DFT results

Formula & Space group & System & Functional & Result & experimental value \\
\hline
HfZrAl4 & F-43m & - & r²SCAN & reflectance at 589 nm 59.20 %; refractive index at a wavelength of 589 nm 4.213; Im(ñ) at 589 nm 3.759; refractive index at a wavelength of 193 nm 1.306; Im(ñ) at 193 nm 2.539 & - \\
Lu₃ScSb₄ & Pm-3m & - & DFT-LDA & reflectance at 589 nm 44.16 %; refractive index at a wavelength of 589 nm 3.603; refractive index at a wavelength of 193 nm 1.550; Im(ñ) at 193 nm 2.017 & - \\
AgAuI₄ & C2/m & - & r²SCAN+D3(BJ) & reflectance at 589 nm 15.22 %; refractive index at a wavelength of 589 nm 1.416; Im(ñ) at 589 nm 0.919; refractive index at a wavelength of 193 nm 1.656; Im(ñ) at 193 nm 1.678 & - \\
Pt3Pd2Cu & P-3m1 & at 6 GPa & r²SCAN & reflectance at 589 nm 73.33 %; refractive index at a wavelength of 589 nm 1.974; Im(ñ) at 589 nm 4.556; refractive index at a wavelength of 193 nm 1.277; Im(ñ) at 193 nm 1.481 & - \\
tetragonal TaRu & - & - & SCAN & reflectance at 589 nm 50.18 %; refractive index at a wavelength of 589 nm 3.938; Im(ñ) at 589 nm 2.689; refractive index at a wavelength of 193 nm 1.858; Im(ñ) at 193 nm 3.278 & - \\
MoCuAl₂ & P4/mmm & +2.4% isotropic strain within the (100) plane & GGA-PBEsol & reflectance at 589 nm 44.42 %; refractive index at a wavelength of 589 nm 3.277; Im(ñ) at 589 nm 2.300; refractive index at a wavelength of 193 nm 2.087; Im(ñ) at 193 nm 2.552 & - \\
8H-SiC & - & under +1.8% shear between [11-20] and [1-100] & G0W0+BSE & reflectance at 589 nm 21.08 %; refractive index at a wavelength of 589 nm 2.698 & unstrained SiC (phase not stated): refractive index 2.67 (infrared) \\
TiTe₂ & Cmce & - & r²SCAN+rVV10 & reflectance at 589 nm 31.67 %; refractive index at a wavelength of 589 nm 2.904; Im(ñ) at 589 nm 1.326; refractive index at a wavelength of 193 nm 1.715; Im(ñ) at 193 nm 0.904 & - \\